{"compound": "ordered In0.125Al0.875N", "space_group": "Cm", "system": "In-site Au (Au_In), chemically ordered alloy", "method": "r²SCAN", "distance from the Au atom to its nearest neighbour, N (charge +2) [Å]": 2.05, "displacement of the Au atom from the lattice site (charge +2) [Å]": 0.04, "distance from the Au atom to its nearest neighbour, N (charge +1) [Å]": 2.11, "displacement of the Au atom from the lattice site (charge +1) [Å]": 0.02, "distance from the Au atom to its nearest neighbour, N (charge 0) [Å]": 2.09, "displacement of the Au atom from the lattice site (charge 0) [Å]": 0.16}